Simulation summary

Nb4VRu (P4/mmm), (110) surface, 11.2 Å film by DFT (r2SCAN) → mean NN distance 2.668 angstrom, slab thickness between the outermost nuclei 9.023 angstrom, minimum interatomic distance 2.559 angstrom
(0001) La₂Pd₆P surface (R3̄m, #166), d_slab = 5.7 Å by DFT (r2SCAN) → mean NN distance 2.470 angstrom, slab thickness between the outermost nuclei 3.043 angstrom, minimum interatomic distance 2.339 angstrom
(112̄0) ZrTi₃C₂S₂ surface (P3m1, #156), d_slab = 8.1 Å by DFT (PBEsol) → mean NN distance 2.172 angstrom, slab thickness between the outermost nuclei 7.083 angstrom, minimum interatomic distance 2.045 angstrom
(101̄0) Sc₃Rh₄Cu surface (R3̄m, #166), d_slab = 5.1 Å by DFT (r2SCAN) → mean NN distance 2.534 angstrom, slab thickness between the outermost nuclei 3.966 angstrom, minimum interatomic distance 2.428 angstrom
(112̄0) MgCd₄S₃Se₂ surface (R3m, #160), d_slab = 8.3 Å by hybrid DFT (HSE06) → mean NN distance 2.496 angstrom, slab thickness between the outermost nuclei 7.031 angstrom, minimum interatomic distance 2.374 angstrom
(001) MnSe₂O₅ surface (C2/c, #15), d_slab = 10.2 Å by hybrid DFT (HSE06) → mean NN distance 1.735 angstrom, slab thickness between the outermost nuclei 9.393 angstrom, minimum interatomic distance 1.648 angstrom
Nb2MoTe6 (C2/m), sheet, 1 layer by r2SCAN+D3(BJ) → mean NN distance 2.729 angstrom, vertical height h between the lowest and highest atoms 3.958 angstrom, unit-cell parameter a 3.613 angstrom, length of lattice vector b 18.73 angstrom
(001) Ta₈Au surface (I4/mmm, #139), d_slab = 6.8 Å by DFT (r2SCAN) → mean NN distance 2.764 angstrom, slab thickness between the outermost nuclei 5.338 angstrom, minimum interatomic distance 2.717 angstrom
(101) Mg₈Bi surface (I4/mmm, #139), d_slab = 12.1 Å by DFT (r2SCAN) → mean NN distance 3.106 angstrom, slab thickness between the outermost nuclei 10.54 angstrom, minimum interatomic distance 3.050 angstrom
(010) B₅PAs₂Sb₂ surface (Imm2, #44), d_slab = 5.2 Å by DFT (r2SCAN) → mean NN distance 2.033 angstrom, slab thickness between the outermost nuclei 3.944 angstrom, minimum interatomic distance 1.688 angstrom
(110) Au₄Sn₂Bi₃ surface (C2/m, #12), d_slab = 7.9 Å by DFT (r2SCAN) → mean NN distance 2.803 angstrom, slab thickness between the outermost nuclei 6.876 angstrom, minimum interatomic distance 2.758 angstrom
Ni2AuSn2Sb2 (R-3m), (10-11) surface, 3.7 Å film by DFT (r2SCAN) → mean NN distance 2.550 angstrom, slab thickness between the outermost nuclei 2.067 angstrom, minimum interatomic distance 2.491 angstrom
(110) InGa₂Al₂N₅ surface (I4mm, #107), d_slab = 8.6 Å by hybrid DFT (HSE06) → mean NN distance 1.996 angstrom, slab thickness between the outermost nuclei 7.002 angstrom, minimum interatomic distance 1.912 angstrom
CoSe2 (P-3m1), sheet, 3 layers by r2SCAN+rVV10 → mean NN distance 2.348 angstrom, vertical height h between the lowest and highest atoms 13.11 angstrom, average interlayer distance d 5.244 angstrom
MgZnSe2 (Pmn21), (100) surface, 6.1 Å film by hybrid DFT (HSE06) → mean NN distance 2.445 angstrom, slab thickness between the outermost nuclei 4.413 angstrom, minimum interatomic distance 2.385 angstrom
AuCu5Sn6 (R-3), (11-20) surface, 10.8 Å film by DFT (r2SCAN) → mean NN distance 2.572 angstrom, slab thickness between the outermost nuclei 9.336 angstrom, minimum interatomic distance 2.476 angstrom
(0001) Hf₃ZrIn₃ surface (P6₃/m, #176), d_slab = 10.0 Å by DFT (r2SCAN) → mean NN distance 2.979 angstrom, slab thickness between the outermost nuclei 7.752 angstrom, minimum interatomic distance 2.915 angstrom
(100) BeTl₂SiTe₄ surface (I4̄2m, #121), d_slab = 4.2 Å by hybrid DFT (HSE06) → mean NN distance 2.703 angstrom, slab thickness between the outermost nuclei 2.643 angstrom, minimum interatomic distance 2.504 angstrom
(100) InAl₄As₃Sb₂ surface (C2, #5), d_slab = 4.7 Å by hybrid DFT (HSE06) → mean NN distance 2.667 angstrom, slab thickness between the outermost nuclei 4.027 angstrom, minimum interatomic distance 2.604 angstrom
ThCd2 (P6/mmm), (10-11) surface, 8.0 Å film by DFT (r2SCAN) → mean NN distance 3.054 angstrom, slab thickness between the outermost nuclei 6.003 angstrom, minimum interatomic distance 2.929 angstrom
Ta2MoPd (P4/mmm), (110) surface, 4.6 Å film by DFT (r2SCAN) → mean NN distance 2.582 angstrom, slab thickness between the outermost nuclei 2.096 angstrom, minimum interatomic distance 2.550 angstrom
(110) ordered W₀.₁Mo₀.₉ surface (P4/mmm, #123), d_slab = 8.9 Å by DFT (r2SCAN) → mean NN distance 2.649 angstrom, slab thickness between the outermost nuclei 6.563 angstrom, minimum interatomic distance 2.644 angstrom
V₃W₃Cr₂, (010)-cut slab, ~8 Å slab cut parallel to {110} of the tetragonal parent structure, with Nb occupying the outermost V sites by DFT (PBEsol) → mean NN distance 2.535 angstrom, vertical height h between the lowest and highest atoms 6.819 angstrom, nearest-neighbour separation between a substitutional atom and the host film 2.603 angstrom
(112̄0) Ga₃AlAs₃Sb surface (R3m, #160), d_slab = 4.1 Å by hybrid DFT (HSE06) → mean NN distance 2.426 angstrom, slab thickness between the outermost nuclei 2.995 angstrom, minimum interatomic distance 2.391 angstrom
Sn₂HfF₈ (C2/m, #12), nanosheet, 1 ML by rVV10 → mean NN distance 2.068 angstrom, vertical height h between the lowest and highest atoms 3.125 angstrom, unit-cell parameter a 7.544 angstrom, length of lattice vector b 9.613 angstrom
(101̄0) Ti₂NbAl₃ surface (P3̄m1, #164), d_slab = 7.8 Å by DFT (PBEsol) → mean NN distance 2.654 angstrom, slab thickness between the outermost nuclei 6.655 angstrom, minimum interatomic distance 2.612 angstrom
(010) Ba₃Ag₄Sn₂ surface (C2/m, #12), d_slab = 4.8 Å by DFT (PBEsol) → mean NN distance 2.875 angstrom, slab thickness between the outermost nuclei 2.776 angstrom, minimum interatomic distance 2.647 angstrom
In2ZrCl6 (C2/m), (001) surface, 5.7 Å film by DFT (PBEsol) → mean NN distance 2.584 angstrom, slab thickness between the outermost nuclei 2.817 angstrom, minimum interatomic distance 2.457 angstrom
HfZrCu3 (Cmcm), (001) surface, 8.4 Å film by DFT (r2SCAN) → mean NN distance 2.562 angstrom, slab thickness between the outermost nuclei 6.348 angstrom, minimum interatomic distance 2.375 angstrom
(101̄0) MoCo₂ surface (P6₃/mmc, #194), d_slab = 12.0 Å by DFT (PBEsol) → mean NN distance 2.378 angstrom, slab thickness between the outermost nuclei 10.85 angstrom, minimum interatomic distance 2.199 angstrom
Y2Pt6Si (R-3m), (0001) surface, 17.3 Å film by DFT (r2SCAN) → mean NN distance 2.509 angstrom, slab thickness between the outermost nuclei 14.97 angstrom, minimum interatomic distance 2.384 angstrom
(110) Au₅In₂ surface (C2/c, #15), d_slab = 9.6 Å by DFT (PBEsol) → mean NN distance 2.732 angstrom, slab thickness between the outermost nuclei 8.396 angstrom, minimum interatomic distance 2.657 angstrom